DFT results

## TiIrGe in P-6m2, +1.5% uniaxial strain along [0001]
PBEsol results
density of states N(E) averaged over approximately E_F ± 0.2 eV: 0.701 states/eV per atom
⟨v_F⟩: 4.000 10⁵ m/s
E_strained − E_unstrained: 3.600 meV/atom
tension-positive uniaxial stress: 4.887 GPa

## RhPdO2 delafossite
revTPSS results
density of states N(E) averaged over approximately E_F ± 0.2 eV: 0.151 states/eV per atom
⟨v_F⟩: 5.791 10⁵ m/s

## YNbSi in P4/nmm
PBEsol results
density of states N(E) averaged over approximately E_F ± 0.2 eV: 1.029 states/eV per atom
C11: 123.2 GPa
C12: 139.3 GPa
C13: 68.73 GPa
C33: 191.4 GPa
C44: 65.46 GPa

## BaTiAs2 in P63/mmc
HSE06 results
density of states N(E) averaged over approximately E_F ± 0.2 eV: 0.176 states/eV per atom
G_H: 38.52 GPa
VRH-averaged elastic modulus E: 97.11 GPa
C11: 101.3 GPa
C12: 43.77 GPa
C13: 47.76 GPa